According to Boltzmann equation in r2SCAN, with Li's mass set to 39.1, KLiTe (P4/nmm) (temperature: 300, mass of: Li, mass: 39.1) has an off-diagonal share of the phonon thermal conductivity at 300 K from r2SCAN Boltzmann transport with one atomic species assigned a different mass of 5.47 %, a four-phonon scattering fraction for heat-carrying modes at 300 K from the Boltzmann transport equation with r2SCAN and an altered atomic mass for one element of 13.5 %, a phonon mean free path at 50% cumulative lattice thermal conductivity at 300 K (BTE, r2SCAN, one element's mass changed) of 9.8 nm, a lattice thermal conductivity along the a axis at 300 K from the Boltzmann transport equation in r2SCAN with the atomic mass of one element changed of 1.91 W m-1 K-1, a phonon thermal conductivity along the b axis at T = 300 K from r²SCAN Boltzmann transport calculations with the mass of one atomic species modified of 1.91 W m-1 K-1 and a phonon thermal conductivity in the c direction at 300 K from the BTE with r2SCAN force constants and one element assigned a different mass of 1.14 W m-1 K-1.

According to Boltzmann equation in r2SCAN, with Al's mass set to 69.7, Sc3AlO6 (No. 148) (temperature: 300, grain: 20, mass of: Al, mass: 69.7) has an off-diagonal share of the phonon thermal conductivity at 300 K from r2SCAN Boltzmann transport with one atomic species assigned a different mass of 4.72 %, a four-phonon scattering fraction for heat-carrying modes at 300 K from the Boltzmann transport equation with r2SCAN and an altered atomic mass for one element of 2.0 %, a phonon mean free path at 50% cumulative lattice thermal conductivity at 300 K (BTE, r2SCAN, one element's mass changed) of 71.9 nm, a lattice thermal conductivity along the a axis at 300 K from the Boltzmann transport equation in r2SCAN with the atomic mass of one element changed of 15.72 W m-1 K-1, a phonon thermal conductivity along the b axis at T = 300 K from r²SCAN Boltzmann transport calculations with the mass of one atomic species modified of 15.72 W m-1 K-1 and a phonon thermal conductivity in the c direction at 300 K from the BTE with r2SCAN force constants and one element assigned a different mass of 14.25 W m-1 K-1.

At the Boltzmann equation in r2SCAN, with Zn's mass set to 9 level, LiZnBO3 (No. 9) (temperature: 300, grain: 20, mass of: Zn, mass: 9.0) shows an off-diagonal share of the phonon thermal conductivity at 300 K from r2SCAN Boltzmann transport with one atomic species assigned a different mass of 9.61 %, a four-phonon scattering fraction for heat-carrying modes at 300 K from the Boltzmann transport equation with r2SCAN and an altered atomic mass for one element of 16.3 %, a phonon mean free path at 50% cumulative lattice thermal conductivity at 300 K (BTE, r2SCAN, one element's mass changed) of 24.6 nm, a lattice thermal conductivity along the a axis at 300 K from the Boltzmann transport equation in r2SCAN with the atomic mass of one element changed of 8.48 W m-1 K-1, a phonon thermal conductivity along the b axis at T = 300 K from r²SCAN Boltzmann transport calculations with the mass of one atomic species modified of 6.87 W m-1 K-1 and a phonon thermal conductivity in the c direction at 300 K from the BTE with r2SCAN force constants and one element assigned a different mass of 5.18 W m-1 K-1.

At the Boltzmann equation in r2SCAN+rVV10, with Hg's mass set to 112.4 level, Ag2HgGeTe4 (No. 82) (temperature: 300, grain: 20, mass of: Hg, mass: 112.4) shows an off-diagonal share of the phonon thermal conductivity at 300 K from r2SCAN Boltzmann transport with one atomic species assigned a different mass of 22.23 %, a four-phonon scattering fraction for heat-carrying modes at 300 K from the Boltzmann transport equation with r2SCAN and an altered atomic mass for one element of 33.5 %, a phonon mean free path at 50% cumulative lattice thermal conductivity at 300 K (BTE, r2SCAN, one element's mass changed) of 6.6 nm, a lattice thermal conductivity along the a axis at 300 K from the Boltzmann transport equation in r2SCAN with the atomic mass of one element changed of 0.53 W m-1 K-1, a phonon thermal conductivity along the b axis at T = 300 K from r²SCAN Boltzmann transport calculations with the mass of one atomic species modified of 0.53 W m-1 K-1 and a phonon thermal conductivity in the c direction at 300 K from the BTE with r2SCAN force constants and one element assigned a different mass of 0.43 W m-1 K-1.

According to Boltzmann equation in r2SCAN, with Ta's mass set to 114.8, wolframite-type indium orthotantalate (temperature: 300, grain: 20, mass of: Ta, mass: 114.8) has an off-diagonal share of the phonon thermal conductivity at 300 K from r2SCAN Boltzmann transport with one atomic species assigned a different mass of 2.78 %, a four-phonon scattering fraction for heat-carrying modes at 300 K from the Boltzmann transport equation with r2SCAN and an altered atomic mass for one element of 3.6 %, a phonon mean free path at 50% cumulative lattice thermal conductivity at 300 K (BTE, r2SCAN, one element's mass changed) of 47.7 nm, a lattice thermal conductivity along the a axis at 300 K from the Boltzmann transport equation in r2SCAN with the atomic mass of one element changed of 12.81 W m-1 K-1, a phonon thermal conductivity along the b axis at T = 300 K from r²SCAN Boltzmann transport calculations with the mass of one atomic species modified of 9.29 W m-1 K-1 and a phonon thermal conductivity in the c direction at 300 K from the BTE with r2SCAN force constants and one element assigned a different mass of 15.59 W m-1 K-1.

At the Boltzmann equation in r2SCAN, with Zn's mass set to 24.3 level, ordered Mg0.5Zn0.5O (No. 166) (temperature: 300, mass of: Zn, mass: 24.3) shows an off-diagonal share of the phonon thermal conductivity at 300 K from r2SCAN Boltzmann transport with one atomic species assigned a different mass of 3.00 %, a four-phonon scattering fraction for heat-carrying modes at 300 K from the Boltzmann transport equation with r2SCAN and an altered atomic mass for one element of 14.0 %, a phonon mean free path at 50% cumulative lattice thermal conductivity at 300 K (BTE, r2SCAN, one element's mass changed) of 15.1 nm, a lattice thermal conductivity along the a axis at 300 K from the Boltzmann transport equation in r2SCAN with the atomic mass of one element changed of 21.81 W m-1 K-1, a phonon thermal conductivity along the b axis at T = 300 K from r²SCAN Boltzmann transport calculations with the mass of one atomic species modified of 21.81 W m-1 K-1 and a phonon thermal conductivity in the c direction at 300 K from the BTE with r2SCAN force constants and one element assigned a different mass of 19.48 W m-1 K-1.

At the Boltzmann equation in r2SCAN, with N's mass set to 42 level, Th2N2Se (P-3m1) (temperature: 300, mass of: N, mass: 42.0) shows an off-diagonal share of the phonon thermal conductivity at 300 K from r2SCAN Boltzmann transport with one atomic species assigned a different mass of 0.74 %, a four-phonon scattering fraction for heat-carrying modes at 300 K from the Boltzmann transport equation with r2SCAN and an altered atomic mass for one element of 3.3 %, a phonon mean free path at 50% cumulative lattice thermal conductivity at 300 K (BTE, r2SCAN, one element's mass changed) of 47.0 nm, a lattice thermal conductivity along the a axis at 300 K from the Boltzmann transport equation in r2SCAN with the atomic mass of one element changed of 11.48 W m-1 K-1, a phonon thermal conductivity along the b axis at T = 300 K from r²SCAN Boltzmann transport calculations with the mass of one atomic species modified of 11.48 W m-1 K-1 and a phonon thermal conductivity in the c direction at 300 K from the BTE with r2SCAN force constants and one element assigned a different mass of 5.40 W m-1 K-1.

According to Boltzmann equation in r2SCAN, with Ca's mass set to 87.6, dolomite calcium magnesium dicarbonate (No. 148) (temperature: 300, mass of: Ca, mass: 87.6) has an off-diagonal share of the phonon thermal conductivity at 300 K from r2SCAN Boltzmann transport with one atomic species assigned a different mass of 5.37 %, a four-phonon scattering fraction for heat-carrying modes at 300 K from the Boltzmann transport equation with r2SCAN and an altered atomic mass for one element of 11.1 %, a phonon mean free path at 50% cumulative lattice thermal conductivity at 300 K (BTE, r2SCAN, one element's mass changed) of 23.1 nm, a lattice thermal conductivity along the a axis at 300 K from the Boltzmann transport equation in r2SCAN with the atomic mass of one element changed of 6.17 W m-1 K-1, a phonon thermal conductivity along the b axis at T = 300 K from r²SCAN Boltzmann transport calculations with the mass of one atomic species modified of 6.17 W m-1 K-1 and a phonon thermal conductivity in the c direction at 300 K from the BTE with r2SCAN force constants and one element assigned a different mass of 4.99 W m-1 K-1.

At the Boltzmann equation in r2SCAN, with Ba's mass set to 87.6 level, barium gallate (No. 11) (temperature: 300, mass of: Ba, mass: 87.6) shows an off-diagonal share of the phonon thermal conductivity at 300 K from r2SCAN Boltzmann transport with one atomic species assigned a different mass of 7.91 %, a four-phonon scattering fraction for heat-carrying modes at 300 K from the Boltzmann transport equation with r2SCAN and an altered atomic mass for one element of 6.3 %, a phonon mean free path at 50% cumulative lattice thermal conductivity at 300 K (BTE, r2SCAN, one element's mass changed) of 34.2 nm, a lattice thermal conductivity along the a axis at 300 K from the Boltzmann transport equation in r2SCAN with the atomic mass of one element changed of 8.97 W m-1 K-1, a phonon thermal conductivity along the b axis at T = 300 K from r²SCAN Boltzmann transport calculations with the mass of one atomic species modified of 6.09 W m-1 K-1 and a phonon thermal conductivity in the c direction at 300 K from the BTE with r2SCAN force constants and one element assigned a different mass of 4.10 W m-1 K-1.

According to Boltzmann equation in r2SCAN, with Zn's mass set to 112.4, ordered Mg0.75Zn0.25S (No. 215) (temperature: 300, mass of: Zn, mass: 112.4) has an off-diagonal share of the phonon thermal conductivity at 300 K from r2SCAN Boltzmann transport with one atomic species assigned a different mass of 1.55 %, a four-phonon scattering fraction for heat-carrying modes at 300 K from the Boltzmann transport equation with r2SCAN and an altered atomic mass for one element of 8.6 %, a phonon mean free path at 50% cumulative lattice thermal conductivity at 300 K (BTE, r2SCAN, one element's mass changed) of 118.5 nm, a lattice thermal conductivity along the a axis at 300 K from the Boltzmann transport equation in r2SCAN with the atomic mass of one element changed of 14.52 W m-1 K-1, a phonon thermal conductivity along the b axis at T = 300 K from r²SCAN Boltzmann transport calculations with the mass of one atomic species modified of 14.52 W m-1 K-1 and a phonon thermal conductivity in the c direction at 300 K from the BTE with r2SCAN force constants and one element assigned a different mass of 14.52 W m-1 K-1.

At the Boltzmann equation in r2SCAN, with Be's mass set to 65.4 level, Ag2BeSiS4 (I-4) (temperature: 300, mass of: Be, mass: 65.4) shows an off-diagonal share of the phonon thermal conductivity at 300 K from r2SCAN Boltzmann transport with one atomic species assigned a different mass of 11.07 %, a four-phonon scattering fraction for heat-carrying modes at 300 K from the Boltzmann transport equation with r2SCAN and an altered atomic mass for one element of 32.0 %, a phonon mean free path at 50% cumulative lattice thermal conductivity at 300 K (BTE, r2SCAN, one element's mass changed) of 15.4 nm, a lattice thermal conductivity along the a axis at 300 K from the Boltzmann transport equation in r2SCAN with the atomic mass of one element changed of 1.21 W m-1 K-1, a phonon thermal conductivity along the b axis at T = 300 K from r²SCAN Boltzmann transport calculations with the mass of one atomic species modified of 1.21 W m-1 K-1 and a phonon thermal conductivity in the c direction at 300 K from the BTE with r2SCAN force constants and one element assigned a different mass of 0.98 W m-1 K-1.

At the Boltzmann equation in r2SCAN+rVV10, with Ge's mass set to 28.1 level, orthorhombic magnesium germanium nitride (No. 33) (temperature: 300, mass of: Ge, mass: 28.1) shows an off-diagonal share of the phonon thermal conductivity at 300 K from r2SCAN Boltzmann transport with one atomic species assigned a different mass of 0.49 %, a four-phonon scattering fraction for heat-carrying modes at 300 K from the Boltzmann transport equation with r2SCAN and an altered atomic mass for one element of 2.3 %, a phonon mean free path at 50% cumulative lattice thermal conductivity at 300 K (BTE, r2SCAN, one element's mass changed) of 223.9 nm, a lattice thermal conductivity along the a axis at 300 K from the Boltzmann transport equation in r2SCAN with the atomic mass of one element changed of 78.28 W m-1 K-1, a phonon thermal conductivity along the b axis at T = 300 K from r²SCAN Boltzmann transport calculations with the mass of one atomic species modified of 77.92 W m-1 K-1 and a phonon thermal conductivity in the c direction at 300 K from the BTE with r2SCAN force constants and one element assigned a different mass of 80.37 W m-1 K-1.

At the Boltzmann equation in r2SCAN, with La's mass set to 88.9 level, orthorhombic lanthanum scandium oxide (temperature: 300, mass of: La, mass: 88.9) shows an off-diagonal share of the phonon thermal conductivity at 300 K from r2SCAN Boltzmann transport with one atomic species assigned a different mass of 9.16 %, a four-phonon scattering fraction for heat-carrying modes at 300 K from the Boltzmann transport equation with r2SCAN and an altered atomic mass for one element of 8.3 %, a phonon mean free path at 50% cumulative lattice thermal conductivity at 300 K (BTE, r2SCAN, one element's mass changed) of 46.6 nm, a lattice thermal conductivity along the a axis at 300 K from the Boltzmann transport equation in r2SCAN with the atomic mass of one element changed of 4.76 W m-1 K-1, a phonon thermal conductivity along the b axis at T = 300 K from r²SCAN Boltzmann transport calculations with the mass of one atomic species modified of 5.55 W m-1 K-1 and a phonon thermal conductivity in the c direction at 300 K from the BTE with r2SCAN force constants and one element assigned a different mass of 5.51 W m-1 K-1.

According to Boltzmann equation in r2SCAN+rVV10, with S's mass set to 79, MgZnTeS (No. 160) (temperature: 300, mass of: S, mass: 79.0) has an off-diagonal share of the phonon thermal conductivity at 300 K from r2SCAN Boltzmann transport with one atomic species assigned a different mass of 0.40 %, a four-phonon scattering fraction for heat-carrying modes at 300 K from the Boltzmann transport equation with r2SCAN and an altered atomic mass for one element of 15.3 %, a phonon mean free path at 50% cumulative lattice thermal conductivity at 300 K (BTE, r2SCAN, one element's mass changed) of 98.1 nm, a lattice thermal conductivity along the a axis at 300 K from the Boltzmann transport equation in r2SCAN with the atomic mass of one element changed of 17.49 W m-1 K-1, a phonon thermal conductivity along the b axis at T = 300 K from r²SCAN Boltzmann transport calculations with the mass of one atomic species modified of 17.49 W m-1 K-1 and a phonon thermal conductivity in the c direction at 300 K from the BTE with r2SCAN force constants and one element assigned a different mass of 12.68 W m-1 K-1.

According to Boltzmann equation in r2SCAN, with Ca's mass set to 10, Li4Ca3Si2N6 (C2/m) (temperature: 300, mass of: Ca, mass: 10.0) has an off-diagonal share of the phonon thermal conductivity at 300 K from r2SCAN Boltzmann transport with one atomic species assigned a different mass of 10.00 %, a four-phonon scattering fraction for heat-carrying modes at 300 K from the Boltzmann transport equation with r2SCAN and an altered atomic mass for one element of 11.0 %, a phonon mean free path at 50% cumulative lattice thermal conductivity at 300 K (BTE, r2SCAN, one element's mass changed) of 22.5 nm, a lattice thermal conductivity along the a axis at 300 K from the Boltzmann transport equation in r2SCAN with the atomic mass of one element changed of 6.74 W m-1 K-1, a phonon thermal conductivity along the b axis at T = 300 K from r²SCAN Boltzmann transport calculations with the mass of one atomic species modified of 6.35 W m-1 K-1 and a phonon thermal conductivity in the c direction at 300 K from the BTE with r2SCAN force constants and one element assigned a different mass of 6.74 W m-1 K-1.

According to Boltzmann equation in r2SCAN+rVV10, with Cu's mass set to 107.9, CuGa2AsSe2 (No. 119) (temperature: 300, mass of: Cu, mass: 107.9) has an off-diagonal share of the phonon thermal conductivity at 300 K from r2SCAN Boltzmann transport with one atomic species assigned a different mass of 1.00 %, a four-phonon scattering fraction for heat-carrying modes at 300 K from the Boltzmann transport equation with r2SCAN and an altered atomic mass for one element of 14.0 %, a phonon mean free path at 50% cumulative lattice thermal conductivity at 300 K (BTE, r2SCAN, one element's mass changed) of 126.3 nm, a lattice thermal conductivity along the a axis at 300 K from the Boltzmann transport equation in r2SCAN with the atomic mass of one element changed of 8.67 W m-1 K-1, a phonon thermal conductivity along the b axis at T = 300 K from r²SCAN Boltzmann transport calculations with the mass of one atomic species modified of 8.67 W m-1 K-1 and a phonon thermal conductivity in the c direction at 300 K from the BTE with r2SCAN force constants and one element assigned a different mass of 4.84 W m-1 K-1.

According to Boltzmann equation in r2SCAN, with W's mass set to 96, Zn3WN4 (Pmn21) (temperature: 300, mass of: W, mass: 96.0) has an off-diagonal share of the phonon thermal conductivity at 300 K from r2SCAN Boltzmann transport with one atomic species assigned a different mass of 0.84 %, a four-phonon scattering fraction for heat-carrying modes at 300 K from the Boltzmann transport equation with r2SCAN and an altered atomic mass for one element of 6.0 %, a phonon mean free path at 50% cumulative lattice thermal conductivity at 300 K (BTE, r2SCAN, one element's mass changed) of 244.8 nm, a lattice thermal conductivity along the a axis at 300 K from the Boltzmann transport equation in r2SCAN with the atomic mass of one element changed of 30.56 W m-1 K-1, a phonon thermal conductivity along the b axis at T = 300 K from r²SCAN Boltzmann transport calculations with the mass of one atomic species modified of 28.79 W m-1 K-1 and a phonon thermal conductivity in the c direction at 300 K from the BTE with r2SCAN force constants and one element assigned a different mass of 35.37 W m-1 K-1.

At the Boltzmann equation in r2SCAN, with Zr's mass set to 178.5 level, Ba2Zr7O16 (No. 148) (temperature: 300, grain: 20, mass of: Zr, mass: 178.5) shows an off-diagonal share of the phonon thermal conductivity at 300 K from r2SCAN Boltzmann transport with one atomic species assigned a different mass of 12.74 %, a four-phonon scattering fraction for heat-carrying modes at 300 K from the Boltzmann transport equation with r2SCAN and an altered atomic mass for one element of 5.3 %, a phonon mean free path at 50% cumulative lattice thermal conductivity at 300 K (BTE, r2SCAN, one element's mass changed) of 38.5 nm, a lattice thermal conductivity along the a axis at 300 K from the Boltzmann transport equation in r2SCAN with the atomic mass of one element changed of 4.56 W m-1 K-1, a phonon thermal conductivity along the b axis at T = 300 K from r²SCAN Boltzmann transport calculations with the mass of one atomic species modified of 4.56 W m-1 K-1 and a phonon thermal conductivity in the c direction at 300 K from the BTE with r2SCAN force constants and one element assigned a different mass of 6.35 W m-1 K-1.

According to Boltzmann equation in r2SCAN+rVV10, with Mg's mass set to 65.4, ordered Mg0.2Zn0.8Te (No. 119) (temperature: 300, mass of: Mg, mass: 65.4) has an off-diagonal share of the phonon thermal conductivity at 300 K from r2SCAN Boltzmann transport with one atomic species assigned a different mass of 1.33 %, a four-phonon scattering fraction for heat-carrying modes at 300 K from the Boltzmann transport equation with r2SCAN and an altered atomic mass for one element of 24.2 %, a phonon mean free path at 50% cumulative lattice thermal conductivity at 300 K (BTE, r2SCAN, one element's mass changed) of 282.8 nm, a lattice thermal conductivity along the a axis at 300 K from the Boltzmann transport equation in r2SCAN with the atomic mass of one element changed of 12.86 W m-1 K-1, a phonon thermal conductivity along the b axis at T = 300 K from r²SCAN Boltzmann transport calculations with the mass of one atomic species modified of 12.86 W m-1 K-1 and a phonon thermal conductivity in the c direction at 300 K from the BTE with r2SCAN force constants and one element assigned a different mass of 8.22 W m-1 K-1.

According to Boltzmann equation in r2SCAN+rVV10, with Ga's mass set to 27, Ga2BiP (I-42d) (temperature: 300, mass of: Ga, mass: 27.0) has an off-diagonal share of the phonon thermal conductivity at 300 K from r2SCAN Boltzmann transport with one atomic species assigned a different mass of 0.56 %, a four-phonon scattering fraction for heat-carrying modes at 300 K from the Boltzmann transport equation with r2SCAN and an altered atomic mass for one element of 10.2 %, a phonon mean free path at 50% cumulative lattice thermal conductivity at 300 K (BTE, r2SCAN, one element's mass changed) of 705.1 nm, a lattice thermal conductivity along the a axis at 300 K from the Boltzmann transport equation in r2SCAN with the atomic mass of one element changed of 19.60 W m-1 K-1, a phonon thermal conductivity along the b axis at T = 300 K from r²SCAN Boltzmann transport calculations with the mass of one atomic species modified of 19.60 W m-1 K-1 and a phonon thermal conductivity in the c direction at 300 K from the BTE with r2SCAN force constants and one element assigned a different mass of 16.38 W m-1 K-1.

According to Boltzmann equation in r2SCAN, with La's mass set to 88.9, LHO pyrochlore (temperature: 300, mass of: La, mass: 88.9) has an off-diagonal share of the phonon thermal conductivity at 300 K from r2SCAN Boltzmann transport with one atomic species assigned a different mass of 17.48 %, a four-phonon scattering fraction for heat-carrying modes at 300 K from the Boltzmann transport equation with r2SCAN and an altered atomic mass for one element of 7.5 %, a phonon mean free path at 50% cumulative lattice thermal conductivity at 300 K (BTE, r2SCAN, one element's mass changed) of 40.1 nm, a lattice thermal conductivity along the a axis at 300 K from the Boltzmann transport equation in r2SCAN with the atomic mass of one element changed of 3.55 W m-1 K-1, a phonon thermal conductivity along the b axis at T = 300 K from r²SCAN Boltzmann transport calculations with the mass of one atomic species modified of 3.55 W m-1 K-1 and a phonon thermal conductivity in the c direction at 300 K from the BTE with r2SCAN force constants and one element assigned a different mass of 3.55 W m-1 K-1.

According to Boltzmann equation in r2SCAN, with Sr's mass set to 24.3, SrZn2BeO4 (No. 121) (temperature: 300, grain: 20, mass of: Sr, mass: 24.3) has an off-diagonal share of the phonon thermal conductivity at 300 K from r2SCAN Boltzmann transport with one atomic species assigned a different mass of 5.33 %, a four-phonon scattering fraction for heat-carrying modes at 300 K from the Boltzmann transport equation with r2SCAN and an altered atomic mass for one element of 5.4 %, a phonon mean free path at 50% cumulative lattice thermal conductivity at 300 K (BTE, r2SCAN, one element's mass changed) of 35.7 nm, a lattice thermal conductivity along the a axis at 300 K from the Boltzmann transport equation in r2SCAN with the atomic mass of one element changed of 8.93 W m-1 K-1, a phonon thermal conductivity along the b axis at T = 300 K from r²SCAN Boltzmann transport calculations with the mass of one atomic species modified of 8.93 W m-1 K-1 and a phonon thermal conductivity in the c direction at 300 K from the BTE with r2SCAN force constants and one element assigned a different mass of 5.88 W m-1 K-1.

At the Boltzmann equation in r2SCAN+rVV10, with Ag's mass set to 6.9 level, AgGaTe2 (I-42d) (temperature: 300, mass of: Ag, mass: 6.9) shows an off-diagonal share of the phonon thermal conductivity at 300 K from r2SCAN Boltzmann transport with one atomic species assigned a different mass of 2.65 %, a four-phonon scattering fraction for heat-carrying modes at 300 K from the Boltzmann transport equation with r2SCAN and an altered atomic mass for one element of 25.5 %, a phonon mean free path at 50% cumulative lattice thermal conductivity at 300 K (BTE, r2SCAN, one element's mass changed) of 42.6 nm, a lattice thermal conductivity along the a axis at 300 K from the Boltzmann transport equation in r2SCAN with the atomic mass of one element changed of 3.53 W m-1 K-1, a phonon thermal conductivity along the b axis at T = 300 K from r²SCAN Boltzmann transport calculations with the mass of one atomic species modified of 3.53 W m-1 K-1 and a phonon thermal conductivity in the c direction at 300 K from the BTE with r2SCAN force constants and one element assigned a different mass of 3.10 W m-1 K-1.

At the Boltzmann equation in r2SCAN+rVV10, with Hg's mass set to 112.4 level, MgHg2ZnSe4 (I-4) (temperature: 300, mass of: Hg, mass: 112.4) shows an off-diagonal share of the phonon thermal conductivity at 300 K from r2SCAN Boltzmann transport with one atomic species assigned a different mass of 15.07 %, a four-phonon scattering fraction for heat-carrying modes at 300 K from the Boltzmann transport equation with r2SCAN and an altered atomic mass for one element of 35.1 %, a phonon mean free path at 50% cumulative lattice thermal conductivity at 300 K (BTE, r2SCAN, one element's mass changed) of 12.4 nm, a lattice thermal conductivity along the a axis at 300 K from the Boltzmann transport equation in r2SCAN with the atomic mass of one element changed of 0.86 W m-1 K-1, a phonon thermal conductivity along the b axis at T = 300 K from r²SCAN Boltzmann transport calculations with the mass of one atomic species modified of 0.86 W m-1 K-1 and a phonon thermal conductivity in the c direction at 300 K from the BTE with r2SCAN force constants and one element assigned a different mass of 1.01 W m-1 K-1.

According to Boltzmann equation in r2SCAN, with Mg's mass set to 139, magnesium orthovanadate (No. 64) (temperature: 300, mass of: Mg, mass: 139.0) has an off-diagonal share of the phonon thermal conductivity at 300 K from r2SCAN Boltzmann transport with one atomic species assigned a different mass of 5.00 %, a four-phonon scattering fraction for heat-carrying modes at 300 K from the Boltzmann transport equation with r2SCAN and an altered atomic mass for one element of 5.0 %, a phonon mean free path at 50% cumulative lattice thermal conductivity at 300 K (BTE, r2SCAN, one element's mass changed) of 88.2 nm, a lattice thermal conductivity along the a axis at 300 K from the Boltzmann transport equation in r2SCAN with the atomic mass of one element changed of 5.97 W m-1 K-1, a phonon thermal conductivity along the b axis at T = 300 K from r²SCAN Boltzmann transport calculations with the mass of one atomic species modified of 5.39 W m-1 K-1 and a phonon thermal conductivity in the c direction at 300 K from the BTE with r2SCAN force constants and one element assigned a different mass of 6.38 W m-1 K-1.

According to Boltzmann equation in r2SCAN, with Se's mass set to 127.6, Li2GeSe3 (Cmc21) (temperature: 300, mass of: Se, mass: 127.6) has an off-diagonal share of the phonon thermal conductivity at 300 K from r2SCAN Boltzmann transport with one atomic species assigned a different mass of 4.54 %, a four-phonon scattering fraction for heat-carrying modes at 300 K from the Boltzmann transport equation with r2SCAN and an altered atomic mass for one element of 12.8 %, a phonon mean free path at 50% cumulative lattice thermal conductivity at 300 K (BTE, r2SCAN, one element's mass changed) of 66.9 nm, a lattice thermal conductivity along the a axis at 300 K from the Boltzmann transport equation in r2SCAN with the atomic mass of one element changed of 2.02 W m-1 K-1, a phonon thermal conductivity along the b axis at T = 300 K from r²SCAN Boltzmann transport calculations with the mass of one atomic species modified of 2.32 W m-1 K-1 and a phonon thermal conductivity in the c direction at 300 K from the BTE with r2SCAN force constants and one element assigned a different mass of 2.73 W m-1 K-1.

According to Boltzmann equation in r2SCAN, with Zn's mass set to 215.5, Zn2Sn2AsP3 (No. 5) (temperature: 300, mass of: Zn, mass: 215.5) has an off-diagonal share of the phonon thermal conductivity at 300 K from r2SCAN Boltzmann transport with one atomic species assigned a different mass of 0.31 %, a four-phonon scattering fraction for heat-carrying modes at 300 K from the Boltzmann transport equation with r2SCAN and an altered atomic mass for one element of 8.2 %, a phonon mean free path at 50% cumulative lattice thermal conductivity at 300 K (BTE, r2SCAN, one element's mass changed) of 424.2 nm, a lattice thermal conductivity along the a axis at 300 K from the Boltzmann transport equation in r2SCAN with the atomic mass of one element changed of 13.63 W m-1 K-1, a phonon thermal conductivity along the b axis at T = 300 K from r²SCAN Boltzmann transport calculations with the mass of one atomic species modified of 12.62 W m-1 K-1 and a phonon thermal conductivity in the c direction at 300 K from the BTE with r2SCAN force constants and one element assigned a different mass of 13.56 W m-1 K-1.

According to Boltzmann equation in r2SCAN, with V's mass set to 180.9, Zn2VN3 (Cmc21) (temperature: 300, grain: 20, mass of: V, mass: 180.9) has an off-diagonal share of the phonon thermal conductivity at 300 K from r2SCAN Boltzmann transport with one atomic species assigned a different mass of 0.46 %, a four-phonon scattering fraction for heat-carrying modes at 300 K from the Boltzmann transport equation with r2SCAN and an altered atomic mass for one element of 7.7 %, a phonon mean free path at 50% cumulative lattice thermal conductivity at 300 K (BTE, r2SCAN, one element's mass changed) of 196.0 nm, a lattice thermal conductivity along the a axis at 300 K from the Boltzmann transport equation in r2SCAN with the atomic mass of one element changed of 37.72 W m-1 K-1, a phonon thermal conductivity along the b axis at T = 300 K from r²SCAN Boltzmann transport calculations with the mass of one atomic species modified of 38.25 W m-1 K-1 and a phonon thermal conductivity in the c direction at 300 K from the BTE with r2SCAN force constants and one element assigned a different mass of 40.80 W m-1 K-1.

According to Boltzmann equation in r2SCAN, with Ca's mass set to 10, CaGa4O7 (C2/c) (temperature: 300, mass of: Ca, mass: 10.0) has an off-diagonal share of the phonon thermal conductivity at 300 K from r2SCAN Boltzmann transport with one atomic species assigned a different mass of 5.39 %, a four-phonon scattering fraction for heat-carrying modes at 300 K from the Boltzmann transport equation with r2SCAN and an altered atomic mass for one element of 9.2 %, a phonon mean free path at 50% cumulative lattice thermal conductivity at 300 K (BTE, r2SCAN, one element's mass changed) of 44.4 nm, a lattice thermal conductivity along the a axis at 300 K from the Boltzmann transport equation in r2SCAN with the atomic mass of one element changed of 6.73 W m-1 K-1, a phonon thermal conductivity along the b axis at T = 300 K from r²SCAN Boltzmann transport calculations with the mass of one atomic species modified of 6.54 W m-1 K-1 and a phonon thermal conductivity in the c direction at 300 K from the BTE with r2SCAN force constants and one element assigned a different mass of 10.49 W m-1 K-1.

At the Boltzmann equation in r2SCAN+rVV10, with Hg's mass set to 112.4 level, AgCuHgSiS4 (No. 82) (temperature: 300, mass of: Hg, mass: 112.4) shows an off-diagonal share of the phonon thermal conductivity at 300 K from r2SCAN Boltzmann transport with one atomic species assigned a different mass of 19.16 %, a four-phonon scattering fraction for heat-carrying modes at 300 K from the Boltzmann transport equation with r2SCAN and an altered atomic mass for one element of 29.3 %, a phonon mean free path at 50% cumulative lattice thermal conductivity at 300 K (BTE, r2SCAN, one element's mass changed) of 12.8 nm, a lattice thermal conductivity along the a axis at 300 K from the Boltzmann transport equation in r2SCAN with the atomic mass of one element changed of 0.93 W m-1 K-1, a phonon thermal conductivity along the b axis at T = 300 K from r²SCAN Boltzmann transport calculations with the mass of one atomic species modified of 0.93 W m-1 K-1 and a phonon thermal conductivity in the c direction at 300 K from the BTE with r2SCAN force constants and one element assigned a different mass of 0.53 W m-1 K-1.

At the Boltzmann equation in r2SCAN, with W's mass set to 96 level, Al6WO12 (No. 148) (temperature: 300, mass of: W, mass: 96.0) shows an off-diagonal share of the phonon thermal conductivity at 300 K from r2SCAN Boltzmann transport with one atomic species assigned a different mass of 14.96 %, a four-phonon scattering fraction for heat-carrying modes at 300 K from the Boltzmann transport equation with r2SCAN and an altered atomic mass for one element of 3.4 %, a phonon mean free path at 50% cumulative lattice thermal conductivity at 300 K (BTE, r2SCAN, one element's mass changed) of 25.2 nm, a lattice thermal conductivity along the a axis at 300 K from the Boltzmann transport equation in r2SCAN with the atomic mass of one element changed of 7.07 W m-1 K-1, a phonon thermal conductivity along the b axis at T = 300 K from r²SCAN Boltzmann transport calculations with the mass of one atomic species modified of 7.07 W m-1 K-1 and a phonon thermal conductivity in the c direction at 300 K from the BTE with r2SCAN force constants and one element assigned a different mass of 8.13 W m-1 K-1.

According to Boltzmann equation in r2SCAN, with Be's mass set to 40, zinc blende beryllium telluride (temperature: 300, mass of: Be, mass: 40.0) has an off-diagonal share of the phonon thermal conductivity at 300 K from r2SCAN Boltzmann transport with one atomic species assigned a different mass of 0.34 %, a four-phonon scattering fraction for heat-carrying modes at 300 K from the Boltzmann transport equation with r2SCAN and an altered atomic mass for one element of 9.6 %, a phonon mean free path at 50% cumulative lattice thermal conductivity at 300 K (BTE, r2SCAN, one element's mass changed) of 231.8 nm, a lattice thermal conductivity along the a axis at 300 K from the Boltzmann transport equation in r2SCAN with the atomic mass of one element changed of 47.64 W m-1 K-1, a phonon thermal conductivity along the b axis at T = 300 K from r²SCAN Boltzmann transport calculations with the mass of one atomic species modified of 47.64 W m-1 K-1 and a phonon thermal conductivity in the c direction at 300 K from the BTE with r2SCAN force constants and one element assigned a different mass of 47.64 W m-1 K-1.